First-principles data

We ran r2SCAN+rVV10 on the reaction Al-O-H* + Sn(NMe2)4 → Al-O-Sn(NMe2)3* + HNMe2 (next cycle's ligand exchange; following O-H* + AlMe3 → O-AlMe2* + CH4 and then O-AlMe2* + H2O → O-AlMe(OH)* + CH4 and then O-AlMe(OH)* + H2O → O-Al(OH)2* + CH4; the grafted Al is bonded to one O and one OH of the surface) on α-cristobalite SiO2(101) with 4.9 single silanols per nm² (1.63 nm² cell) (remark: the starting surface has a lower form) and found that its TS bond length of the new H-N bond is 1.34 Å, its TS bond length of the new Sn-O bond is 2.30 Å, its TS bond length of the scissile O-H bond is 1.19 Å, its TS bond length of the scissile Sn-N bond is 2.15 Å and its lower bound on the imaginary frequency of the transition state is 914 cm-1.